Calculated properties

Compound; Symmetry; Theory; Heat of formation [eV/atom]
LiAlS₂; Pna2₁, orthorhombic; DFT-r2SCAN; -1.48
BaAg₂P₂; I4/mmm, tetragonal; DFT-r2SCAN; -0.54
SmCuZnGe₂; P4/nmm, tetragonal; DFT-r2SCAN; -0.51
AgNbO₃; Ima2, orthorhombic; DFT-r2SCAN; -2.08